First-principles data

Q: What does vdW-DF-C09 give for a substitutional Cu impurity at the In site in NaCl-type indium(II) telluride (1 out of 16) (remark: doubtful: it includes the strain energy of another functional's geometry)?
A: The ΔE_sub is 0.97 eV.